{"formula": "a single Cu adatom at an A step (with a square microfacet), with Si in every second site of its edge, of Cu(111)", "xc": "transition-state theory on PBEsol with r²SCAN+rVV10's prefactor", "remark": "the same calculation in r2SCAN+rVV10 missed its lab check on barriers; the added element's arrangement is assumed; the prefactor is assumed, and may be tenfold off", "exchange rate per path for step descent at 25 °C [s⁻¹]": 3.8e+08, "exchange rate per path for step descent at 100 °C [s⁻¹]": 2.1e+09, "exchange rate per path for step descent at 250 °C [s⁻¹]": 1.5e+10, "exchange rate per path for step descent at 400 °C [s⁻¹]": 4.6e+10}
{"formula": "a single Rh adatom at an A step (with a square microfacet), with In in every second site of its edge, of Rh(111)", "xc": "transition-state theory on PBEsol", "remark": "the same calculation in r2SCAN+rVV10 missed its lab check on barriers; the added element's arrangement is assumed; the prefactor is assumed, and may be tenfold off", "exchange rate per path for step descent at 25 °C [s⁻¹]": 1.5e+09, "exchange rate per path for step descent at 100 °C [s⁻¹]": 6.5e+09, "exchange rate per path for step descent at 250 °C [s⁻¹]": 3.5e+10, "exchange rate per path for step descent at 400 °C [s⁻¹]": 8.7e+10}